Simulation summary

Crystal  System  Functional  Remark  Arrhenius activation energy of molecular desorption (250 °C) [eV]  Log10 of the rate constant of molecular desorption in s⁻¹ (150 °C)  Log10 of the rate constant of molecular desorption in s⁻¹ (250 °C)  Log10 of the rate constant of molecular desorption in s⁻¹ (350 °C)
amorphous SiO2 with 4.1 OH per nm²  tetrakis(ethylmethylamido)hafnium adsorbed on a full inhibitor layer of butylphosphonic acid (bound by BuPO3H2 + OH* → PC4H10O3* + H2O; 3.4 per nm²), 1.45 nm² cell  transition-state theory on ωB97M-V//r²SCAN+rVV10  not checked against measurements; one patch of a glass that a learned potential made; the slab has a lower form; with estimated vibrations  1.00  8.5  10.8  12.3